Computed values

PBE+D4 gives InAlO2 (R3m, no. 160) (under 4.5 GPa pressure) a density of states within about 0.2 eV of the Fermi energy of 0.063 states/eV per atom.
PBEsol predicts that In2Ga3AlSb6 (P3m1) (remark: doubtful) has a Hill shear modulus of 20.54 GPa, a Young's modulus (Voigt–Reuss–Hill average) of 53.94 GPa, an elastic constant C11 of 74.61 GPa, an elastic constant C12 of 42.94 GPa, an elastic constant C13 of 25.94 GPa and an elastic constant C33 of 94.43 GPa.
PBEsol predicts that PbSi5Ge4C2 (Cm, no. 8) ((001) in-plane biaxial strain of +0.5%) has a cell volume per atom of 18.7 Å^3/atom.
rev-vdW-DF2 predicts that YNbSe2Te2 (P-6m2, no. 187) has a cell volume per atom of 27.1 Å^3/atom.